Simulation summary

Sc2ZnO4 (R3m)
functional: r2SCAN
electron effective mass: 0.80 m₀

HfZr2SSe5 (P3m1)
functional: r²SCAN+D3(BJ)
D_calc: 5.833 g cm⁻³
mean nearest-neighbour (NN) spacing: 2.654 Å
cell parameter a: 3.752 Å
unit cell dimension c: 18.39 Å
⟨dNN⟩ (Zr site, 6-fold coordination): 2.682 Å

CdHgZn2Te4 (Amm2)
functional: PET-OMat-S (machine-learned potential)
lowest optical phonon frequency at Γ (imaginary shown as negative): 24.15 cm⁻¹
lattice thermal conductivity at room temperature, averaged over x, y and z: 2.136 W/m·K
average κL at room temperature (isotopically pure): 2.164 W/m·K

Ta4FeCo (I422)
functional: PBEsol
lowest optical phonon frequency at Γ (imaginary shown as negative): 92.50 cm⁻¹

YBr3 (yttrium bromide) (C2/m)
functional: r²SCAN+D3(BJ)
mean atomic volume: 34.9 Å³/atom

ZrTiPtSe6 (P3m1)
functional: r²SCAN+D3(BJ)
remark: without LO-TO splitting
maximum zone-center phonon frequency (no LO-TO splitting): 286 cm⁻¹

NbO2 (niobium dioxide) (Pa-3)
functional: MACE-MPA-0 (machine-learned potential)
maximum phonon frequency at Γ (simulation cell): 425.3 cm⁻¹

HfP2 (P4/nmm)
functional: HSE06
calculated energy gap: 0.00 eV

AgBaIrH6 (F-43m)
functional: r2SCAN
calculated energy gap: 3.52 eV

TiTaAl (P6_3/mmc)
functional: SCAN+rVV10
calculated energy gap: 0.00 eV

InNbCu4 (F-43m)
functional: PBEsol+SOC
remark: doubtful: a missing or small moment may come from starting with too little spin, or none
net magnetic moment μ: 0.00 Bohr magnetons per atom

MgIr2Ga (P4/mmm), +0.75% biaxial strain in the (100) plane
functional: r2SCAN
N(E) within ~0.2 eV of EF: 0.254 states/eV per atom
average vF: 9.464 10⁵ m/s
strain-induced change in total energy: 1.823 meV/atom
average in-plane stress (tensile positive): 2.785 GPa